First-principles data

With DFT (r2SCAN), we obtain for tetragonal BiZr$_2$O$_2$ (103) (space group I4/mmm) (top layer O, then Zr) a work function Φ of 3.52 eV.